* InPt<sub>4</sub> (100) (space group I4/m), 6.3 Å thin film: HSE (remark: doubtful: it includes the strain energy of another functional's geometry) E<sub>surf</sub> 1.69 J m-2
* BeHg<sub>5</sub>Te<sub>6</sub> (010) (space group Cm), 13.5 Å thin film: SCAN+rVV10 (remark: doubtful: it includes the strain energy of another functional's geometry) E<sub>surf</sub> 0.21 J m-2
* Nb4AuAlC2 (space group P-6m2), (11-20) surface, 6.2 Å film: HSE (remark: doubtful: it includes the strain energy of another functional's geometry) E<sub>surf</sub> 2.60 J m-2
* CoSc<sub>3</sub>Zn<sub>2</sub> (110) (space group P4/mmm), 6.8 Å thin film: HISS (remark: doubtful: it includes the strain energy of another functional's geometry) E<sub>surf</sub> 1.62 J m-2
* Ag3Al (space group C2/c), (001) surface, 9.4 Å film: MACE-MPA-0 (machine-learned potential) E<sub>surf</sub> 0.73 J m-2
* AgAuMn (110) (space group I4mm), 11.8 Å thin film: r²SCAN E<sub>surf</sub> 1.05 J m-2
* Pt<sub>8</sub>Sn (001) (space group I4/mmm), 7.9 Å thin film: r2SCAN+SOC (remark: doubtful: it includes the strain energy of another functional's geometry) E<sub>surf</sub> 1.79 J m-2
* S<sub>2</sub>SeZn<sub>3</sub> (10-10) (space group P31m), 17.3 Å thin film: r²SCAN E<sub>surf</sub> 0.42 J m-2
* AlRh<sub>2</sub>Ta (110) (space group P4/mmm), 10.2 Å thin film: HSE03 (remark: doubtful: it includes the strain energy of another functional's geometry) E<sub>surf</sub> 2.53 J m-2
* In<sub>5</sub>NiPd<sub>6</sub> (001) (space group Immm), 19.4 Å thin film: PET-OMat-S (machine-learned potential) E<sub>surf</sub> 0.70 J m-2
* BrCsO<sub>4</sub> (001) (space group I4<sub>1</sub>/amd), 14.8 Å thin film: SevenNet-l3i5 (machine-learned potential) E<sub>surf</sub> 0.07 J m-2
* MoV<sub>3</sub> (110) (space group Fm-3m), 4.2 Å thin film: WC (remark: doubtful: it includes the strain energy of another functional's geometry) E<sub>surf</sub> 2.96 J m-2
* AuPSr (001) (space group P2<sub>1</sub>3), 6.5 Å thin film: HSE E<sub>surf</sub> 0.75 J m-2
* SrAu2ZnSn (space group I-4m2), (100) surface, 11.0 Å film: DFT-LDA (remark: doubtful: it includes the strain energy of another functional's geometry) E<sub>surf</sub> 0.92 J m-2
* Pb<sub>2</sub>SSnTe<sub>2</sub> (11-20) (space group P-3m1), 4.4 Å thin film: SG4 (remark: doubtful: it includes the strain energy of another functional's geometry) E<sub>surf</sub> 0.23 J m-2
* CaCoGa<sub>4</sub> (001) (space group Pmma), 6.8 Å thin film: r²SCAN E<sub>surf</sub> 1.04 J m-2
* K2Ti2O5 (space group C2/m), (010) surface, 3.8 Å film: r²SCAN E<sub>surf</sub> 0.55 J m-2
* SiTi<sub>2</sub> (100) (space group I4/mcm), 9.1 Å thin film: HSE (remark: doubtful: it includes the strain energy of another functional's geometry) E<sub>surf</sub> 2.95 J m-2
* AgF<sub>2</sub>H (11-20) (space group R-3m), 3.7 Å thin film: r²SCAN E<sub>surf</sub> 0.23 J m-2
* AgAuK<sub>2</sub>Te<sub>2</sub> (11-20) (space group P-6m2), 9.4 Å thin film: r2SCAN+D4+SOC (remark: doubtful: it includes the strain energy of another functional's geometry) E<sub>surf</sub> 0.39 J m-2
* AuSb (110) (space group Fm-3m), 10.0 Å thin film: HSE12s (remark: doubtful: it includes the strain energy of another functional's geometry) E<sub>surf</sub> 0.63 J m-2
* YbAuSb (space group P63mc), (10-10) surface, 8.1 Å film: r2SCAN+D4+SOC (remark: doubtful: it includes the strain energy of another functional's geometry) E<sub>surf</sub> 1.08 J m-2
* MgY8S4 (space group I4/m), (101) surface, 7.3 Å film: DFT-LDA (remark: doubtful: it includes the strain energy of another functional's geometry) E<sub>surf</sub> 1.39 J m-2
* Ta4Rh5 (space group I4/mmm), (100) surface, 4.2 Å film: HSE (remark: doubtful: it includes the strain energy of another functional's geometry) E<sub>surf</sub> 2.85 J m-2
* SbTi<sub>3</sub> (111) (space group Pm-3m), 9.5 Å thin film: GGA-PBEsol E<sub>surf</sub> 1.43 J m-2
* InN<sub>3</sub>Sc<sub>2</sub> (010) (space group Pmmn), 6.8 Å thin film: r²SCAN E<sub>surf</sub> 1.19 J m-2
* Pt<sub>8</sub>W (001) (space group I4/mmm), 7.8 Å thin film: r2SCAN+SOC (remark: doubtful: it includes the strain energy of another functional's geometry) E<sub>surf</sub> 2.31 J m-2
* CuFePt (110) (space group Imm2), 8.6 Å thin film: GGA-PBEsol E<sub>surf</sub> 1.91 J m-2
* AlBaGeZn<sub>2</sub> (100) (space group I4mm), 6.7 Å thin film: GGA-PBEsol E<sub>surf</sub> 0.90 J m-2
* Au<sub>2</sub>Sn (100) (space group I4/mmm), 13.0 Å thin film: GGA-PBEsol E<sub>surf</sub> 0.86 J m-2
* NbRhTaTi (110) (space group F-43m), 6.7 Å thin film: GAM (remark: doubtful: it includes the strain energy of another functional's geometry) E<sub>surf</sub> 2.66 J m-2
* GaIr<sub>2</sub>Ti<sub>8</sub> (110) (space group C2/m), 8.2 Å thin film: PET-OMAD-S (machine-learned potential) E<sub>surf</sub> 2.14 J m-2